According to N12, Ag2CdSnSe3Te (Cm) (remark: without LO-TO splitting) has a highest optical phonon frequency at Γ of 217 cm-1.
According to PET-OMat-S (machine-learned potential), WTiV2O8 (Cm) (remark: without LO-TO splitting) has a highest optical phonon frequency at Γ of 874 cm-1.